Calculated properties

r2SCAN+rVV10 run on AuGaS2 (No. 72) finished: D_calc = 6.40 g/cm³, energy relative to competing phases = -8 meV atom⁻¹, cohesive energy = 3.79 eV per atom